Computed values

Compound; Space group; Case; Theory; Result
HfMoSn; I4/mmm; -; PBEsol+DMFT; "max. long-lived d moment (PM state) 0.144 μB; largest instantaneous d-shell moment m_inst 1.732 μB; quasiparticle mass renormalization 1.083"
Sr2RuH6; Fm-3m; (001)-plane biaxial strain: +1%; PBEsol+DMFT; "max. long-lived d moment (PM state) 0.000 μB; largest instantaneous d-shell moment m_inst 1.188 μB"